Computed values

Formula; Case; Method; Remark; log10 of the reverse rate constant in s⁻¹ at 300 °C, per site at unit coverages
BO* → B* + O* on Si-terminated TaSi2(10-12); -; harmonic transition-state theory on rev-vdW-DF2; "this method missed its lab check on barriers; the surface itself rearranges"; 1.1
the reaction COOH* → CO2* + H* on Mo(110) precovered with 10.7 O per nm²; 1.12 nm² cell; harmonic transition-state theory on RPBE//rev-vdW-DF2; "the layer rearranges into a lower form than its reference; the layer has a lower arrangement that the search missed; the barrier may be far too high, as the path may not begin at the reactant's lowest pose; the layer rearranges into a higher form than its reference, and a lower one may exist"; 0.0